## WO$_{3}$ model cluster WO$_{2}$(OH)-OWO$_{2}$OH at the second transition state of its tungsten–oxygen bond scission by HBr in aqueous medium, 3 further explicit waters, etchant at 1 mol/L, its parts already together, a path on which the metal first binds the new group; at this point: 2 H transfers
B3LYP-D4/C-PCM results
W-O distance (bond to the leaving group): 1.875 Å
magnitude of the imaginary frequency: 147 cm-1

## first transition state in the aqueous cleavage of the W-O bond of WO2(OH)-OWO2OH (a cluster model of WO3) by two HF, 3 further explicit waters, etchant at 1 mol/L, its parts already together, a path on which the metal first binds the new group; at this point: W-F forms and H transfer
B3LYP-D4/C-PCM results
W-O distance (bond to the leaving group): 1.924 Å
magnitude of the imaginary frequency: 114 cm-1
W-F distance (forming bond): 3.046 Å
angle between the forming bond and the bond to the leaving group: 69 degrees

## protolytic cleavage of a ligand from WCl$_{6}$ by CH$_{3}$C(O)OH yielding W(CH$_{3}$C(O)O)Cl$_{5}$ and HCl in the gas phase
ωB97X-D3(BJ) results
W-O distance (new bond in the first product): 1.84 Å
W-O Mayer bond order (new bond in the first product): 1.21
Hirshfeld charge on the W in the first product: 0.63 e
H-Cl distance (new bond in the second product): 1.28 Å
H-Cl Mayer bond order (new bond in the second product): 0.99